DFT results

Calculations on In2STe (No. 166) (at 1 GPa) with DFT-PBE yield an atomic volume of 26.5 Å³/atom. With DFT-PBE, we obtain for titanium dioxide (No. 136) (on the lattice of SnO2) a computed minimum direct band gap of 1.506 eV. In experiments on unstrained TiO2 (rutile, P42/mnm), the smallest direct gap is 3.2 eV.